DFT results

Task: estimate the r2SCAN meta-GGA result for MgAg<sub>4</sub>Ga<sub>3</sub> (No. 12).
Answer: absorptive part of the interband relative permittivity at 0.5 eV 105, absorptive part of the interband relative permittivity at 0.75 eV 55, absorptive part of the interband relative permittivity at 1 eV 37, absorptive part of the interband relative permittivity at 1.25 eV 31, absorptive part of the interband relative permittivity at 1.5 eV 17 and absorptive part of the interband relative permittivity at 2 eV 12

Q: What does r2SCAN meta-GGA give for TaRhPt<sub>4</sub> (No. 12)?
A: The absorptive part of the interband relative permittivity at 0.5 eV is 124, the absorptive part of the interband relative permittivity at 0.75 eV is 86, the absorptive part of the interband relative permittivity at 1 eV is 54, the absorptive part of the interband relative permittivity at 1.25 eV is 39, the absorptive part of the interband relative permittivity at 1.5 eV is 33 and the absorptive part of the interband relative permittivity at 2 eV is 27.

Q: What does r2SCAN meta-GGA give for HfPdSi (Pnma)?
A: The absorptive part of the interband relative permittivity at 3 eV is 15 and the absorptive part of the interband relative permittivity at 5 eV is 8.7.

Q: What does r2SCAN meta-GGA give for CuAu<sub>2</sub>GeSe<sub>4</sub> (No. 82)?
A: The absorptive part of the interband relative permittivity at 0.5 eV is 13, the absorptive part of the interband relative permittivity at 0.75 eV is 13, the absorptive part of the interband relative permittivity at 1 eV is 7.9, the absorptive part of the interband relative permittivity at 1.25 eV is 8.3, the absorptive part of the interband relative permittivity at 1.5 eV is 7.9 and the absorptive part of the interband relative permittivity at 2 eV is 5.1.

Task: estimate the r2SCAN meta-GGA result for HfPtZn (No. 189).
Answer: absorptive part of the interband relative permittivity at 0.5 eV 90, absorptive part of the interband relative permittivity at 0.75 eV 54, absorptive part of the interband relative permittivity at 1 eV 24, absorptive part of the interband relative permittivity at 1.25 eV 17, absorptive part of the interband relative permittivity at 1.5 eV 14 and absorptive part of the interband relative permittivity at 2 eV 19

Task: estimate the r2SCAN meta-GGA result for Ca<sub>3</sub>Y<sub>2</sub>ScSe<sub>6</sub> (No. 12).
Answer: absorptive part of the interband relative permittivity at 3 eV 0.68 and absorptive part of the interband relative permittivity at 5 eV 5.9

Task: estimate the r2SCAN meta-GGA result for Ti<sub>2</sub>CrAu (No. 123).
Answer: absorptive part of the interband relative permittivity at 0.5 eV 52, absorptive part of the interband relative permittivity at 0.75 eV 32, absorptive part of the interband relative permittivity at 1 eV 24, absorptive part of the interband relative permittivity at 1.25 eV 24, absorptive part of the interband relative permittivity at 1.5 eV 22 and absorptive part of the interband relative permittivity at 2 eV 20

Q: What does r2SCAN meta-GGA give for Hf<sub>2</sub>NiIr (No. 11)?
A: The absorptive part of the interband relative permittivity at 0.5 eV is 71, the absorptive part of the interband relative permittivity at 0.75 eV is 63, the absorptive part of the interband relative permittivity at 1 eV is 41, the absorptive part of the interband relative permittivity at 1.25 eV is 30, the absorptive part of the interband relative permittivity at 1.5 eV is 24 and the absorptive part of the interband relative permittivity at 2 eV is 21.

Task: estimate the r2SCAN meta-GGA result for Ba3Rh4Sn4 (I-43m).
Answer: absorptive part of the interband relative permittivity at 0.5 eV 63, absorptive part of the interband relative permittivity at 0.75 eV 39, absorptive part of the interband relative permittivity at 1 eV 32, absorptive part of the interband relative permittivity at 1.25 eV 17, absorptive part of the interband relative permittivity at 1.5 eV 16 and absorptive part of the interband relative permittivity at 2 eV 14

Task: estimate the r2SCAN meta-GGA result for EuCd(OH)<sub>2</sub>Cl<sub>2</sub> (No. 156).
Answer: absorptive part of the interband relative permittivity at 0.5 eV 6.3, absorptive part of the interband relative permittivity at 0.75 eV 1.3, absorptive part of the interband relative permittivity at 1 eV 0.59, absorptive part of the interband relative permittivity at 1.25 eV 0.38, absorptive part of the interband relative permittivity at 1.5 eV 0.36 and absorptive part of the interband relative permittivity at 2 eV 0.55

Q: What does r2SCAN meta-GGA give for Ti<sub>6</sub>CrIr<sub>5</sub> (No. 65)?
A: The absorptive part of the interband relative permittivity at 0.5 eV is 44, the absorptive part of the interband relative permittivity at 0.75 eV is 28, the absorptive part of the interband relative permittivity at 1 eV is 28, the absorptive part of the interband relative permittivity at 1.25 eV is 29, the absorptive part of the interband relative permittivity at 1.5 eV is 28 and the absorptive part of the interband relative permittivity at 2 eV is 36.

Task: estimate the r2SCAN meta-GGA result for AlB2-type HoB<sub>2</sub>.
Answer: absorptive part of the interband relative permittivity at 3 eV 6.0 and absorptive part of the interband relative permittivity at 5 eV 8.6

Task: estimate the r2SCAN meta-GGA result for TcBe<sub>22</sub> (No. 227).
Answer: absorptive part of the interband relative permittivity at 3 eV 18 and absorptive part of the interband relative permittivity at 5 eV 9.8

Task: estimate the r2SCAN meta-GGA result for YMg<sub>2</sub>Sn<sub>3</sub> (No. 65).
Answer: absorptive part of the interband relative permittivity at 3 eV 15 and absorptive part of the interband relative permittivity at 5 eV 5.9

Q: What does r2SCAN meta-GGA give for antiperovskite Y<sub>3</sub>SnC?
A: The absorptive part of the interband relative permittivity at 3 eV is 9.7 and the absorptive part of the interband relative permittivity at 5 eV is 8.2.

Q: What does r2SCAN meta-GGA give for CuAl2-type Ta<sub>2</sub>Ni?
A: The absorptive part of the interband relative permittivity at 3 eV is 18 and the absorptive part of the interband relative permittivity at 5 eV is 14.

Task: estimate the r2SCAN meta-GGA result for Cu<sub>6</sub>ZnIn (No. 187).
Answer: absorptive part of the interband relative permittivity at 0.5 eV 32, absorptive part of the interband relative permittivity at 0.75 eV 18, absorptive part of the interband relative permittivity at 1 eV 31, absorptive part of the interband relative permittivity at 1.25 eV 26, absorptive part of the interband relative permittivity at 1.5 eV 11 and absorptive part of the interband relative permittivity at 2 eV 4.3

Q: What does r2SCAN meta-GGA give for Ta<sub>3</sub>NbIn<sub>2</sub>C<sub>2</sub> (No. 156)?
A: The absorptive part of the interband relative permittivity at 3 eV is 20 and the absorptive part of the interband relative permittivity at 5 eV is 11.

Q: What does r2SCAN meta-GGA give for DyPdTl (No. 189)?
A: The absorptive part of the interband relative permittivity at 3 eV is 17 and the absorptive part of the interband relative permittivity at 5 eV is 6.4.

Task: estimate the r2SCAN meta-GGA result for BaPt<sub>3</sub>In<sub>4</sub> (No. 123).
Answer: absorptive part of the interband relative permittivity at 0.5 eV 73, absorptive part of the interband relative permittivity at 0.75 eV 54, absorptive part of the interband relative permittivity at 1 eV 33, absorptive part of the interband relative permittivity at 1.25 eV 23, absorptive part of the interband relative permittivity at 1.5 eV 14 and absorptive part of the interband relative permittivity at 2 eV 9.6

Task: estimate the r2SCAN meta-GGA result for Ba<sub>2</sub>Mg<sub>3</sub>AuSn<sub>4</sub> (No. 115).
Answer: absorptive part of the interband relative permittivity at 0.5 eV 53, absorptive part of the interband relative permittivity at 0.75 eV 23, absorptive part of the interband relative permittivity at 1 eV 11, absorptive part of the interband relative permittivity at 1.25 eV 8.9, absorptive part of the interband relative permittivity at 1.5 eV 9.7 and absorptive part of the interband relative permittivity at 2 eV 15

Task: estimate the r2SCAN+U result for Ni(O<sub>2</sub>)F (No. 20).
Answer: absorptive part of the interband relative permittivity at 3 eV 2.4 and absorptive part of the interband relative permittivity at 5 eV 1.3

Task: estimate the r2SCAN meta-GGA result for YbMo2Al4 (I4/mmm).
Answer: absorptive part of the interband relative permittivity at 3 eV 13 and absorptive part of the interband relative permittivity at 5 eV 14

Q: What does r2SCAN meta-GGA give for Ni6RhPt (P4/mmm)?
A: The absorptive part of the interband relative permittivity at 0.5 eV is 55, the absorptive part of the interband relative permittivity at 0.75 eV is 34, the absorptive part of the interband relative permittivity at 1 eV is 36, the absorptive part of the interband relative permittivity at 1.25 eV is 37, the absorptive part of the interband relative permittivity at 1.5 eV is 32 and the absorptive part of the interband relative permittivity at 2 eV is 25.

Q: What does r2SCAN meta-GGA give for GdYbCd2 (Fm-3m)?
A: The absorptive part of the interband relative permittivity at 0.5 eV is 86, the absorptive part of the interband relative permittivity at 0.75 eV is 36, the absorptive part of the interband relative permittivity at 1 eV is 29, the absorptive part of the interband relative permittivity at 1.25 eV is 19, the absorptive part of the interband relative permittivity at 1.5 eV is 16 and the absorptive part of the interband relative permittivity at 2 eV is 15.

Task: estimate the r2SCAN meta-GGA result for LaTaRu<sub>2</sub> (No. 123).
Answer: absorptive part of the interband relative permittivity at 0.5 eV 35, absorptive part of the interband relative permittivity at 0.75 eV 39, absorptive part of the interband relative permittivity at 1 eV 44, absorptive part of the interband relative permittivity at 1.25 eV 36, absorptive part of the interband relative permittivity at 1.5 eV 30 and absorptive part of the interband relative permittivity at 2 eV 24

Q: What does r2SCAN meta-GGA give for ScMgZr<sub>2</sub>O (No. 123)?
A: The absorptive part of the interband relative permittivity at 3 eV is 13 and the absorptive part of the interband relative permittivity at 5 eV is 7.8.

Q: What does r2SCAN meta-GGA give for La2Pd3Si2 (C2/m)?
A: The absorptive part of the interband relative permittivity at 0.5 eV is 31, the absorptive part of the interband relative permittivity at 0.75 eV is 31, the absorptive part of the interband relative permittivity at 1 eV is 23, the absorptive part of the interband relative permittivity at 1.25 eV is 24, the absorptive part of the interband relative permittivity at 1.5 eV is 24 and the absorptive part of the interband relative permittivity at 2 eV is 17.

Task: estimate the r2SCAN meta-GGA result for CaMg<sub>2</sub>Pt<sub>2</sub> (No. 127).
Answer: absorptive part of the interband relative permittivity at 3 eV 9.9 and absorptive part of the interband relative permittivity at 5 eV 5.3

Task: estimate the r2SCAN meta-GGA result for V<sub>2</sub>Mo (No. 12).
Answer: absorptive part of the interband relative permittivity at 0.5 eV 77, absorptive part of the interband relative permittivity at 0.75 eV 40, absorptive part of the interband relative permittivity at 1 eV 30, absorptive part of the interband relative permittivity at 1.25 eV 29, absorptive part of the interband relative permittivity at 1.5 eV 29 and absorptive part of the interband relative permittivity at 2 eV 28

Q: What does r2SCAN+rVV10 give for Ba<sub>2</sub>Au<sub>2</sub>Bi (No. 71)?
A: The absorptive part of the interband relative permittivity at 3 eV is 7.0 and the absorptive part of the interband relative permittivity at 5 eV is 7.1.

Q: What does r2SCAN meta-GGA give for BaMg<sub>5</sub>In<sub>2</sub> (No. 71)?
A: The absorptive part of the interband relative permittivity at 3 eV is 11 and the absorptive part of the interband relative permittivity at 5 eV is 2.0.